Computed values

[r²SCAN] amorphous InGaZnO4 of low density (4.75 g/cm³), Zn atom (with a share of the trapped electrons; neighbours O at 1.87 and 1.93 Å; nearest metal In at 2.57 Å; 2.35 Å from the defect) at an O vacancy (charge 0; the missing O was bonded to 1 In, 1 Ga and 2 Zn; nearest metals Zn at 2.1 Å, Ga at 2.2 Å, In at 2.3 Å, Zn at 2.4 Å and Zn at 3.0 Å) (remark: not checked against measurements; a learned potential made the glass; with the core hole its sign may differ): initial-state Zn 1s core-level binding energy shift relative to the Zn average in the defect-free film = 0.80 eV, defect-induced initial-state shift in the Zn 1s binding energy of the same atom = 0.53 eV